With G0W0@ωB97X-D3(BJ)//ωB97X-D3(BJ), we obtain for gaseous BCl2(NCO) (name: dichloro(isocyanato)borane) (remark: not checked against measurements) a binding energy of occupied level 11 (counted from the highest, with levels of like energy grouped) of 21.1 eV, a binding energy of occupied level 12 (counted from the highest, with levels of like energy grouped) of 25.8 eV, a binding energy of occupied level 13 (counted from the highest, with levels of like energy grouped) of 26.7 eV, a binding energy of occupied level 14 (counted from the highest, with levels of like energy grouped) of 30.1 eV and a binding energy of occupied level 15 (counted from the highest, with levels of like energy grouped) of 35.1 eV. With G0W0@ωB97X-D3(BJ)//ωB97X-D3(BJ), we obtain for gaseous Si(NH2)(NMe2) (name: amido(dimethylamido)silicon) (remark: not checked against measurements) a binding energy of occupied level 11 (counted from the highest, with levels of like energy grouped) of 20.7 eV, a binding energy of occupied level 12 (counted from the highest, with levels of like energy grouped) of 23.1 eV, a binding energy of occupied level 13 (counted from the highest, with levels of like energy grouped) of 26.6 eV and a binding energy of occupied level 14 (counted from the highest, with levels of like energy grouped) of 27.8 eV. Calculations on gaseous SiCpMe (name: (cyclopentadienyl)(methyl)silicon) with G0W0@ωB97X-D3(BJ)//ωB97X-D3(BJ) (remark: not checked against measurements) yield a binding energy of occupied level 11 (counted from the highest, with levels of like energy grouped) of 22.0 eV, a binding energy of occupied level 12 (counted from the highest, with levels of like energy grouped) of 22.7 eV and a binding energy of occupied level 13 (counted from the highest, with levels of like energy grouped) of 27.0 eV.